| Crystal | Case | Theory | Remark | Formation energy at the most stable site (charge +1) [eV] | Formation energy at the most stable site (charge -1, counting only the hydride at -1) [eV] |
|---|---|---|---|---|---|
| interstitial H in amorphous In-Sn oxide (In:Sn = 5:1) | 155-atom sample no. 1, Fermi level at the conduction band minimum, against ½H2 | DFT (r2SCAN) | a learned potential made the glass; not checked against measurements | -1.91 | 1.39 |